First-principles data

crystal  space group  system  functional  remark  result
tantalum vanadium germanide Ta₉VGe₆  Amm2, no. 38  point defect Ta_Ge⁰ (site 1 of 4), 32-atom supercell  r²SCAN+SOC  -  density of electronic states g(E) within roughly 0.4 eV on either side of the Fermi level 0.539 states/eV per atom
intermetallic Hf₄CuZn₃  P4/mmm, no. 123  -  HSEsol  -  density of electronic states g(E) within roughly 0.4 eV on either side of the Fermi level 0.544 states/eV per atom
intermetallic TiRuRhAl  F4̄3m, no. 216  point defect Si_Al, substituted fraction x = 1/8  vdW-DF-cx  -  density of electronic states g(E) within roughly 0.4 eV on either side of the Fermi level 0.366 states/eV per atom
intermetallic SrAu₄Zn₆  P6̄m2, no. 187  point defect Zn_Au⁰ (8-fold site), 33-atom supercell  HISS  -  density of electronic states g(E) within roughly 0.4 eV on either side of the Fermi level 0.315 states/eV per atom
Co2Au10In3Sn  Cm  -  HISS  -  density of electronic states g(E) within roughly 0.4 eV on either side of the Fermi level 0.243 states/eV per atom; spin polarisation near the Fermi level -0.88 %; largest local spin magnetic moment μ_spin 1.980 Bohr magnetons
intermetallic ScZr₃Zn₈  P3m1, no. 156  point defect Ta_Zr (next to 12 Zn and 4 Zr), substituted fraction x = 1/9  r²SCAN  -  density of electronic states g(E) within roughly 0.4 eV on either side of the Fermi level 0.845 states/eV per atom
intermetallic Ir₁₂Co₂Ni  I4/m, no. 87  -  r²SCAN  -  density of electronic states g(E) within roughly 0.4 eV on either side of the Fermi level 0.936 states/eV per atom; spin polarisation near the Fermi level -10.45 %; largest local spin magnetic moment μ_spin 1.987 Bohr magnetons; energy relative to the composition-weighted average of Ir₄Ni and Ir₄Co in their I4/m forms -3.298 meV per atom
C15 TiCr₂  -  -  BEEF-vdW  -  density of electronic states g(E) within roughly 0.4 eV on either side of the Fermi level 0.701 states/eV per atom
intermetallic Ti₂Ni₃Cu  P3̄m1, no. 164  -  vdW-DF2  -  density of electronic states g(E) within roughly 0.4 eV on either side of the Fermi level 0.878 states/eV per atom
intermetallic Co₅Ga₃  Cmmm, no. 65  point defect Vac_Ga⁰ (14-fold site), 32-atom supercell  BEEF-vdW  -  density of electronic states g(E) within roughly 0.4 eV on either side of the Fermi level 1.048 states/eV per atom; spin polarisation near the Fermi level -47.29 %; total magnetic moment per cell 18.83 Bohr magnetons; largest local spin magnetic moment μ_spin 1.855 Bohr magnetons
yttrium iridium silicide Y₂Ir₃Si₅  C2/c, no. 15  -  PBEsol  -  density of electronic states g(E) within roughly 0.4 eV on either side of the Fermi level 0.361 states/eV per atom
NbSiSe  P4/nmm  As substituting for Si, 1 in 8  LDA  -  density of electronic states g(E) within roughly 0.4 eV on either side of the Fermi level 0.436 states/eV per atom
eta2-AlCu  -  point defect Vac_Cu⁰ (site 2 of 3), 30-atom supercell  r²SCAN  -  density of electronic states g(E) within roughly 0.4 eV on either side of the Fermi level 0.199 states/eV per atom
intermetallic Ag₄Zn₃  I4/mmm, no. 139  point defect Vac_Ag⁰ (site 1 of 2), 35-atom supercell  PBEsol  doubtful  density of electronic states g(E) within roughly 0.4 eV on either side of the Fermi level 0.282 states/eV per atom
lanthanum copper oxide La₂Cu₂O₅  Pbam, no. 55  -  vdW-DF3-opt1  -  density of electronic states g(E) within roughly 0.4 eV on either side of the Fermi level 0.248 states/eV per atom
titanium zinc nitride Ti₃ZnN  Cmcm, no. 63  point defect C_N, substituted fraction x = 1/6  r²SCAN+rVV10  -  density of electronic states g(E) within roughly 0.4 eV on either side of the Fermi level 0.649 states/eV per atom